Calculated properties

formula	symmetry	system	method	remark	result
Ti3Cu4	I4/mmm	+2.4% biaxial strain in the (001) plane	PBEsol	doubtful	average in-plane stress (σxx + σyy)/2 (tensile > 0) 5.410 GPa
Ni2CuSn	Fm-3m	+3% uniaxial strain along [110], other dimensions held	HSE03	-	calculated VBM–CBM gap 0.00 eV
Sr2InBi5	Cmmm	+6.75% shear strain between [100] and [010]	r2SCAN+SOC	doubtful	N(E) within ~0.2 eV of EF 0.558 states/eV per atom
CuFe2Si	Fm-3m	-	PBEsol+SOC	-	magnetic moment 0.60 μ_B/atom
Cd4ZnSe5	I-4	-	r2SCANh	-	calculated Eg (direct) 1.659 eV
Bi2Si2O7	C2/m	+0.5% biaxial strain in the (001) plane	PBEsol	-	volume per atom 14.0 Å3/atom
MgZr2Pt9	P4/mmm	-	WC	-	N(E) within ~0.4 eV of EF 0.545 states/eV per atom
Nb5B6	Cmmm	-	r²SCAN	-	N(E) within ~0.4 eV of EF 0.272 states/eV per atom
Bi2SO6	Cmce	-	MACE-MPA-0 (machine-learned potential)	without LO-TO splitting	highest phonon wavenumber at q = 0 (without LO–TO splitting) 967 1/cm
Sr3Pb3N2Bi2	P-3m1	at 2 GPa	HSE06	doubtful: the gap is so narrow that the bands may be crossed or inverted	calculated Eg (direct) 0.144 eV
NiRh2Cu5	Pmmm	-	r²SCAN	-	N(E) within ~0.2 eV of EF 1.030 states/eV per atom
MnFe3Co3Pt	P4mm	-	HSE06	not the ground state; doubtful: it relaxed to a cell whose proportions differ from the given one's by over 8%	volume per atom 13.2 Å3/atom